Computed values

rev-vdW-DF2 gives the reaction Ni(acac)2* → Ni(CH3C(O)CHC(CH2)O)(acac)* + H* on Ni/Si-terminated NiSi(111) precovered with 2.6 N(CH3)2 per nm² (1.54 nm² cell, acac: acetylacetonate) (remark: this method missed its lab check on clean surfaces' barriers; a lower path, on which other bonds change too, may exist; only an estimate, as no saddle converged; it binds differently on the clean surface) a coverage-induced shift of the transition-state energy from its clean-surface value, both relative to the gas phase of 2.60 eV.

RPBE//rev-vdW-DF2 gives N₂H₄(ads) → NH₂NH(ads) + H(ads) on chd-precovered (1.3 nm⁻²) Ru(0001) (1.59 nm² cell, chd: 1,3-cyclohexadiene) (remark: the search may have missed a lower arrangement of the layer; the clean surface's cell may differ in width) a coverage-induced shift of the transition-state energy from its clean-surface value, both relative to the gas phase of 0.30 eV.

RPBE//rev-vdW-DF2 predicts that the surface reaction TaF₅* → TaF₄* + F* over Si-terminated TaSi₂(101̄2) with a preadsorbed F density of 15.7 per nm² (periodic surface cell of 1.53 square nanometres) (remark: the layer has a lower arrangement that the search missed; the surface itself rearranges; counts from the reactant's rearranged layer; the search may have missed a lower arrangement of the layer; may include a further rebuilding of the surface) has a coverage-induced shift of the transition-state energy from its clean-surface value, both relative to the gas phase of 0.35 eV.

r2SCAN+rVV10//rev-vdW-DF2 gives the reaction Al(N(CH3)2)3* → Al(N(CH3)2)2* + N(CH3)2* on Al-terminated θ-CuAl2(001) precovered with 2.2 dmap per nm² (1.83 nm² cell, dmap: 1-dimethylamino-2-propoxide) (remark: the same calculation in rev-vdW-DF2 missed its lab check on clean surfaces' barriers; the surface itself rearranges; the layer rearranges into a higher form than its reference, and a lower one may exist) a coverage-induced shift of the transition-state energy from its clean-surface value, both relative to the gas phase of 1.90 eV.

RPBE//rev-vdW-DF2 predicts that the reaction SiCl3OH* → SiCl3* + OH* on Si-terminated tetragonal WSi2(112) precovered with 12.9 O per nm² (1.24 nm² cell) (remark: the surface itself rearranges; may include a further rebuilding of the surface; only an estimate, as no saddle converged; it binds differently on the clean surface; the clean surface's value is doubtful) has a coverage-induced shift of the transition-state energy from its clean-surface value, both relative to the gas phase of 0.86 eV.

optB88-vdW//rev-vdW-DF2 predicts that the reaction SiH(CH3)3* → SiH(CH3)2* + CH3* on Ir(111) precovered with 1.9 hfac per nm² (1.61 nm² cell, hfac: hexafluoroacetylacetonate) (remark: the same calculation in rev-vdW-DF2 missed its lab check on clean surfaces' barriers; the barrier may be too high, as the path starts above the reactants' lowest state; the clean surface's value is doubtful; the clean surface's cell may differ in width; further bonds break past the saddle) has a coverage-induced shift of the transition-state energy from its clean-surface value, both relative to the gas phase of 0.56 eV.

rev-vdW-DF2 predicts that O loss from MoOCl₄* to give MoCl₄* and O* on the Si-terminated (112) facet of tetragonal-phase MoSi₂ already carrying 5.6 I adatoms per nm² (periodic surface cell of 1.24 square nanometres) (remark: this method missed its lab check on clean surfaces' barriers; the barrier may be too high, as the path starts above the reactants' lowest state; the surface itself rearranges; the layer rearranges into a higher form than its reference, and a lower one may exist; the search may have missed a lower arrangement of the layer; it binds differently on the clean surface; the clean surface's value is doubtful) has a coverage-induced shift of the transition-state energy from its clean-surface value, both relative to the gas phase of 2.90 eV.

RPBE//rev-vdW-DF2 predicts that H₂* → 2 H* on NH-precovered Mo(110) (12.5 NH/nm²) (periodic surface cell of 1.12 square nanometres) (remark: it binds differently on the clean surface) has a coverage-induced shift of the transition-state energy from its clean-surface value, both relative to the gas phase of 0.39 eV.

rev-vdW-DF2 predicts that the reaction Rh(CH2CHCHCH2)(Cp)* → Rh(CH2CHCHCH)(Cp)* + H* on Rh(111) precovered with 12.7 H per nm² (periodic surface cell of 1.57 square nanometres) (remark: this method missed its lab check on clean surfaces' barriers; it binds differently on the clean surface) has a coverage-induced shift of the transition-state energy from its clean-surface value, both relative to the gas phase of 1.39 eV.

RPBE//rev-vdW-DF2 predicts that the reaction Co(iPr-dad)2* → Co(CH3CH(CH3)NCHCNCH(CH3)CH3)(iPr-dad)* + H* on Co/Si-terminated CoSi(100) precovered with 5.1 Cl per nm² (1.56 nm² cell, iPr-dad: 1,4-diisopropyl-1,4-diazabutadiene) (remark: the barrier may be far too high, as the path may not begin at the reactant's lowest pose; it binds differently on the clean surface) has a coverage-induced shift of the transition-state energy from its clean-surface value, both relative to the gas phase of 1.08 eV.

rev-vdW-DF2 gives the reaction SiH3N(CH3)2* → SiH2N(CH3)2* + H* on Si-terminated NiSi2(111) precovered with 7.8 CO per nm² (1.15 nm² cell) (remark: this method missed its lab check on clean surfaces' barriers; the layer has a lower arrangement that the search missed; the layer is metastable; it binds differently on the clean surface) a coverage-induced shift of the transition-state energy from its clean-surface value, both relative to the gas phase of 0.80 eV.

RPBE//rev-vdW-DF2 gives the reaction TiI4* → TiI3* + I* on Si-terminated C54-TiSi2(111) precovered with 5.9 I per nm² (1.36 nm² cell) (remark: the layer has a lower arrangement that the search missed; the surface itself rearranges; only an estimate, as no saddle converged; it binds differently on the clean surface; the clean surface's value is doubtful) a coverage-induced shift of the transition-state energy from its clean-surface value, both relative to the gas phase of 4.64 eV.

rev-vdW-DF2 predicts that H loss from SiH₃CH₃* to give SiH₂CH₃* and H* on the Si-terminated (111) facet of CoSi₂ already carrying 5.4 Co adatoms per nm² (periodic surface cell of 1.12 square nanometres) (remark: this method missed its lab check on clean surfaces' barriers; the saddle has no imaginary mode on a rigid slab; it binds differently on the clean surface) has a coverage-induced shift of the transition-state energy from its clean-surface value, both relative to the gas phase of -1.94 eV.

r2SCAN+rVV10//rev-vdW-DF2 gives the reaction H2O* → OH* + H* on Si-terminated PtSi(011) (axes b < a < c) precovered with 7.6 O per nm² (1.58 nm² cell) (remark: the same calculation in rev-vdW-DF2 missed its lab check on clean surfaces' barriers; the layer has a lower arrangement that the search missed; the surface itself rearranges; counts from the reactant's rearranged layer; may include a further rebuilding of the surface) a coverage-induced shift of the transition-state energy from its clean-surface value, both relative to the gas phase of 0.04 eV.